## Ba2SrO3 (Cmcm, No. 63)
r2SCAN results
maximum zone-centre vibrational frequency of the computational cell: 449.5 1/cm
mixing energy relative to BaO and SrO in the P63/mmc structure: 16.86 meV/atom

## zinc blende MgTe
r2SCAN results
maximum zone-centre vibrational frequency of the computational cell: 284.6 1/cm

## Cs2KInCl6 (R-3)
Hartree-Fock results
maximum zone-centre vibrational frequency of the computational cell: 286.7 1/cm

## rhombohedral double perovskite Ba2BiSbO6
AM05 results
maximum zone-centre vibrational frequency of the computational cell: 635.8 1/cm

## Cu2ZnPd (Fm-3m, No. 225)
PET-OMAD-S (machine-learned potential) results
maximum zone-centre vibrational frequency of the computational cell: 223.9 1/cm

## Pb2SiC3 (P3m1)
LDA results
maximum zone-centre vibrational frequency of the computational cell: 926.5 1/cm

## CrPdFe4 (F-43m, No. 216)
PBEsol results
remark: doubtful: the cells may be in different spin or electronic states, so their differences needn't come from the stated change
maximum zone-centre vibrational frequency of the computational cell: 374.4 1/cm

## NaAgHgGeSSe3 (P1)
r2SCAN results
maximum zone-centre vibrational frequency of the computational cell: 363.8 1/cm

## Hf3Rh6ZnGa2 (Immm, No. 71)
PET-MAD-S 1.6 (machine-learned potential) results
maximum zone-centre vibrational frequency of the computational cell: 202.8 1/cm

## ordered Zr0.5Ti0.5S3 (Pm, No. 6)
HSE06+D3 results
maximum zone-centre vibrational frequency of the computational cell: 595.1 1/cm
mixing energy relative to ZrS3 and TiS3 in the P21/m structure: 18.06 meV/atom

## Mg4Pd3AuAl2 (C2)
EAM (force field) results
remark: doubtful: it relaxed to a cell whose proportions differ from the given one's by over 8%
maximum zone-centre vibrational frequency of the computational cell: 305.7 1/cm
mixing energy relative to Mg2Pd2Al and Mg2Au2Al in the Immm structure: -1.920 meV/atom

## Mg2Zn2SO3 (Cm, No. 8)
PBEsol results
maximum zone-centre vibrational frequency of the computational cell: 552.6 1/cm
mixing energy relative to MgZnS2 and MgZnO2 in the Cm structure: 35.25 meV/atom